Computed values

Task: estimate the r2SCAN on r2SCAN+rVV10 geometries result for the reaction Al-O + NH3 → Al-NH2 + H-O of one molecule with one Al-O bond in a-Al₂O₃ (3-bond average, typical sites) (remark: barely checked against measurements; a learned potential made the glass; probably about 0.2 eV too low, to judge by coupled cluster on molecules; the search is unsure in glasses with a metal; at some sites the attacked bond doesn't fully break; at some sites a higher saddle may lie on the way).
Answer: transition-state energy (relative to the free gas and the empty glass) 2.72 eV

Q: What does rev-vdW-DF2//r2SCAN+rVV10 give for the reaction O-[C6H15Si]* + Ru(EtCp)2 → O-Ru(EtCp)* + [C6H15Si]EtCp (Ru(EtCp)2 = bis(ethylcyclopentadienyl)ruthenium) at a full inhibitor layer of butyl(dimethylamino)dimethylsilane (bound by SiMe2(nBu)(NMe2) + H* → SiC6H15* + C2H7N; 2.1 per nm²), less one molecule per cell, on amorphous SiO2 with 4.1 OH per nm² (1.45 nm² cell) (remark: not checked against measurements; a higher saddle may lie on the way; from a constrained structure, not a true saddle; one patch of a glass that a learned potential made; the slab has a lower form)?
A: The transition-state energy (relative to the separated reactants) is 3.04 eV and the activation barrier (from the adsorbed state) is 4.04 eV.

Task: estimate the r2SCAN+rVV10 result for the reaction Ru(cymene)(chd) → Ru(cymene)* + chd (Ru(cymene)(chd) = (1,3-cyclohexadiene)(p-cymene)ruthenium) on AlN(0001) with a mixed 3:1 NH₂:NH₃ termination, one group on every top Al atom (1.00 nm² supercell) (remark: this method missed its lab check on barriers; a lower path may exist; from a constrained structure, not a true saddle; the polar slab has an unscreened field).
Answer: transition-state energy (relative to the separated reactants) 2.11 eV

Task: estimate the RPBE//r2SCAN+rVV10 result for the reaction Mo(C6H6)2 → C12H11Mo* + H* (by C-H scission) on bare Mo(110) (1.12 nm² cell) (remark: r2SCAN+rVV10 missed its lab check on barriers; a structure isn't fully relaxed; crowded by its periodic images).
Answer: transition-state energy (relative to the separated reactants) -0.32 eV

Q: What does HSE06-D3(BJ)//r2SCAN+rVV10 give for the reaction O-[C5H13O2Si]* + Hf(NMe2)4 → O-Hf(NMe2)3* + [C5H13O2Si]NMe2* (Hf(NMe2)4 = tetrakis(dimethylamido)hafnium) at a full inhibitor layer of trimethoxy(propyl)silane (bound by Si(nPr)(OMe)3 + H* → SiC5H13O2* + CH4O; 2.3 per nm²), less one molecule per cell, on hydroxylated monoclinic ZrO₂(-111) with 4.5 bridging OH nm⁻² (1.33 nm² supercell) (remark: not checked against measurements; from a constrained structure, not a true saddle; the true top may be higher)?
A: The transition-state energy (relative to the separated reactants) is 0.37 eV and the activation barrier (from the adsorbed state) is 2.81 eV.

Task: estimate the optB88-vdW//r2SCAN+rVV10 result for the reaction HfCp(NMe2)3 → Hf(C5H5)(NMe2)2* + NMe2* (HfCp(NMe2)3 = (cyclopentadienyl)tris(dimethylamido)hafnium) at a full inhibitor layer of acetic acid (bound by AcOH → C2H3O2* + ½ H2; 7.6 per nm²), less one molecule per cell, on bare Ru(0001) slab (1.57 nm² supercell) (remark: not checked against measurements; from a constrained structure, not a true saddle).
Answer: transition-state energy (relative to the separated reactants) 3.28 eV, activation barrier (from the adsorbed state) 4.09 eV and shift of the transition-state energy by the inhibitor (inhibited less uninhibited surface, each at its best site) 4.99 eV

Q: What does r2SCAN+rVV10 give for the reaction Hf(NEtMe)4 → C12H31HfN4* + H* (by C-H scission; Hf(NEtMe)4 = tetrakis(ethylmethylamido)hafnium) at a full inhibitor layer of acetic acid (bound by AcOH → C2H3O2* + ½ H2; 7.4 per nm²) on bare W(110) slab (1.48 nm² supercell) (remark: not checked against measurements; from a constrained structure, not a true saddle; the inhibitors move aside, over an unknown barrier)?
A: The transition-state energy (relative to the separated reactants) is 3.03 eV, the activation barrier (from the adsorbed state) is 3.72 eV and the shift of the transition-state energy by the inhibitor (inhibited less uninhibited surface, each at its best site) is 6.44 eV.

Q: What does HSE06-D3(BJ)//r2SCAN+rVV10 give for the reaction [C2H3O2]* + Mo(PhEt)2 → [C2H3O2]Mo(PhEt)* + PhEt (Mo(PhEt)2 = bis(ethylbenzene)molybdenum) at a full inhibitor layer of acetic acid (bound by AcOH + NH2* → C2H3O2* + NH3; 4.3 per nm²) on amorphous Si₃N₄, surface groups: 4.3 NH₂/nm² + 4.3 NH/nm² (1.16 nm² supercell) (remark: not checked against measurements; from a constrained structure, not a true saddle; its edge-sharing tetrahedra may be unusually reactive; one patch of a glass that a learned potential made; the slab has a lower form; the top may be a constrained point on the way into the layer)?
A: The transition-state energy (relative to the separated reactants) is 1.65 eV.

Task: estimate the r2SCAN+rVV10 result for the reaction Hf(NMe2)4 → Hf(NMe2)3* + NMe2* (Hf(NMe2)4 = tetrakis(dimethylamido)hafnium) at a full inhibitor layer of 3-hexyne (bound by hexyne → C6H9* + ½ H2; 2.7 per nm²) on bare Cu(111) (1.48 nm² cell) (remark: not checked against measurements; an unconfirmed saddle).
Answer: transition-state energy (relative to the separated reactants) 1.30 eV and activation barrier (from the adsorbed state) 1.99 eV

Q: What does rev-vdW-DF2//r2SCAN+rVV10 give for the reaction [C4H10O3P]* + Ru(tmm)(CO)3 → [C4H10O3P]Ru(tmm)(CO)2* + CO (Ru(tmm)(CO)3 = tricarbonyl(trimethylenemethane)ruthenium) at a full inhibitor layer of butylphosphonic acid (bound by BuPO3H2 → PC4H10O3* + ½ H2; 5.6 per nm²), less one molecule per cell, on clean TiN(100) (1.78 nm² supercell) (remark: not checked against measurements; from a constrained structure, not a true saddle)?
A: The transition-state energy (relative to the separated reactants) is 3.86 eV and the activation barrier (from the adsorbed state) is 4.30 eV.

Task: estimate the rev-vdW-DF2//r2SCAN+rVV10 result for the ligand transfer F* + Zn(C2H5)2 → C2H5* + ZnF(C2H5), which hands C2H5 to a top Zn atom (originally bonded to 4 F and 1 O) on fluorinated wz-ZnO(10-10), 11.9 F nm⁻² (1.34 nm² surface cell) (remark: r2SCAN+rVV10 missed its lab check on barriers; other bonds change too; the saddle may be that of another motion; the surface is metastable, as it has a lower form).
Answer: transition-state energy (relative to the separated reactants) -0.29 eV and reverse barrier (from an intermediate) 0.14 eV

Task: estimate the rev-vdW-DF2 on r2SCAN+rVV10 geometries result for the reaction Si-O + NH3 → Si-NH2 + H-O of one molecule with one Si-O bond in Si₂₂C₂₂O₃₃H₆₆ model of organosilicate glass (SiCOH) with a methyl-to-silicon ratio of 1 (attack on Si bonded to 3 O and 1 C, cleaving one 1.63 Å bond to O that bridges 2 Si at 140°, site chosen for low TS energy) (remark: barely checked against measurements; the glass is a bond-switching model; probably about 0.2 eV too low, to judge by coupled cluster on molecules).
Answer: transition-state energy (relative to the free gas and the empty glass) 0.97 eV

Q: What does r2SCAN on r2SCAN+rVV10 geometries give for the reaction Si-O + H2 → Si-H + H-O of one molecule with one Si-O bond in hybrid organosilica glass (SiCOH) with CH₂ substituted for one in four bridging oxygens (simulation cell Si₃₂C₁₆O₄₈H₃₂) (at a typical Si–O–Si linkage of 128°, breaking bond 1.63 Å, target Si bonded to 4 O, leaving O to 2 Si) (remark: barely checked against measurements; the glass is a bond-switching model; probably about 0.2 eV too low, to judge by coupled cluster on molecules)?
A: The transition-state energy (relative to the free gas and the empty glass) is 2.76 eV and the activation barrier (from the molecule's lowest state beside the bond) is 2.79 eV.

Q: What does rev-vdW-DF2 on r2SCAN+rVV10 geometries give for the reaction Si-O + NH3 → Si-NH2 + H-O of one molecule with one Si-O bond in B- and P-doped silica glass with B:P:Si = 3:2:14 (simulated as Si₂₈B₆P₄O₇₅) (3-bond average, typical sites) (remark: barely checked against measurements; the glass is a bond-switching model; probably about 0.2 eV too low, to judge by coupled cluster on molecules; at some sites a higher saddle may lie on the way)?
A: The transition-state energy (relative to the free gas and the empty glass) is 1.59 eV.

Task: estimate the r2SCAN+rVV10 result for the reaction Ta-O + H2 → Ta-H + H-O of one molecule with one Ta-O bond in amorphous Ta2O5 (lowest found in a search over such bonds) (remark: barely checked against measurements; a learned potential made the glass; probably about 0.2 eV too low, to judge by coupled cluster on molecules; the search is unsure in glasses with a metal; reducing the cations instead may be far more favourable; the attacked bond doesn't fully break).
Answer: transition-state energy (relative to the free gas and the empty glass) 0.65 eV

Task: estimate the r2SCAN on r2SCAN+rVV10 geometries result for the reaction Si-O + H2O → Si-OH + H-O of one molecule with one Si-O bond in a-Si₂N₂O (one typical bond, r = 1.61 Å, θ(Si–O–Si) = 122°, nearest neighbors of attacked Si: 3 O and 1 N, of leaving O: 2 Si) (remark: barely checked against measurements; a learned potential made the glass; probably about 0.2 eV too low, to judge by coupled cluster on molecules; the attacked bond doesn't fully break).
Answer: transition-state energy (relative to the free gas and the empty glass) 2.60 eV and activation barrier (from the molecule's lowest state beside the bond) 2.55 eV